N on O's site next to N on O's site in monoclinic HfO2 (P21/c) (on the O site with 4 Hf neighbours at a mean 2.20 Å and the O site with 4 Hf neighbours at a mean 2.20 Å, net spin 1 μB at charge -1 and 0 μB at charge -2, in a metastable form at charge -2) was studied in DFT-HSE06 (remark: one charge is never the lowest (negative U); the pair isn't bound at some charges; the host also self-traps holes; from an extrapolated curve; such barriers missed their lab check, and real ones can be far lower), where its classical activation energy for hole capture at charge -2, from the CC diagram equals 0.39 eV. Within DFT-HSE06, Ti on the Zr site in monoclinic ZrO$_{2}$ (net magnetization 0 μB (q = 0), 1 μB (q = -1)) (remark: such barriers missed their lab check, and real ones can be far lower) is found to have a ΔE$_{b}$ for electron capture, q = 0 (classical, from potential energy curves along the configuration coordinate) of 0.06 eV and a Marcus barrier height for electron trapping at the defect with charge 0 of 0.07 eV. A Ga-on-Zn antisite defect complexed with the Zn vacancy in monoclinic InGaZnO$_{4}$ (P2/m, No. 10) (cation-ordered structure, total magnetic moment 1 μB for q = +2 and 0 μB for q = +1) was studied in DD-r2SCAN (remark: one charge is never the lowest (negative U); such barriers missed their lab check, and real ones can be far lower), where its ΔE$_{b}$ for electron capture, q = +2 (classical, from potential energy curves along the configuration coordinate) equals 0.11 eV, its Marcus barrier height for electron trapping at the defect with charge +2 equals 0.14 eV and its activation barrier for capture of a hole at charge +1, Marcus model equals 0.00 eV. Within DFT-HSE06, a substitutional Ir impurity in c-Si (net magnetization 1 μB (q = 0), 0 μB (q = -1)) (remark: from an extrapolated curve; such barriers missed their lab check, and real ones can be far lower) is found to have a ΔE$_{b}$ for electron capture, q = 0 (classical, from potential energy curves along the configuration coordinate) of 0.00 eV.